r2SCAN run on Ag2CoSc5 (Pbam) finished: magnetic moment = 0.01 μB/atom